Q: What does DFT-r2SCAN give for an H that isn't a hydroxyl's at interstitial H (charge 0; with a neutral H atom or a hole on O) in amorphous InGaZnO4 (cooled at 3 K/ps) (remark: a learned potential made the glass; such forms are almost never the stable ones; most sites ionize in HSE06)?
A: The mean ¹H Fermi contact hyperfine coupling across 13 sites is 899 MHz, the ¹H hyperfine Fermi contact term (minimum over 13 sites) is 674 MHz, the maximum isotropic ¹H hyperfine coupling constant over 13 sites is 1157 MHz, the 1σ spread in A_iso(¹H) across 13 sites is 153 MHz, the isotropic ¹H hyperfine coupling (mean over the 3 sites where it's bonded to 1 Ga and 1 Zn) is 887 MHz and the isotropic ¹H hyperfine coupling (mean over the 3 sites where it's bonded to 1 Zn) is 984 MHz.